Calculated properties

selenium monosulfide [P4/mmm]; PET-OMat-S (machine-learned potential); volume: 20.1 Å³ per atom
(001) lead hafnate surface [Pnma], 8.7 Å thin film; LDA (remark: doubtful: it includes the strain energy of another functional's geometry); surface energy: 1.53 J/m²